crystal, system, functional, remark, ¹⁷O C_Q [MHz], asymmetry parameter η of the electric field gradient tensor
a-InGaO (In:Ga = 3:1), "O atom (bonded to 4 In; 3.05 Å from the defect) (the lower in coupling of 2 such) at an O vacancy holding two H (charge +2; as one H on metal and a hydroxyl; the missing O was bonded to 3 In; nearest metals In at 1.8 Å, In at 2.2 Å, In at 2.3 Å, In at 3.7 Å and In at 3.7 Å)", r2SCAN meta-GGA, such values missed their lab check; a learned potential made the glass, -2.73, 0.51